1. ScAuAg (space group I4mm), (110) surface, 9.9 Å film: PET-OMat-S (machine-learned potential) surface energy γ 1.02 J/m2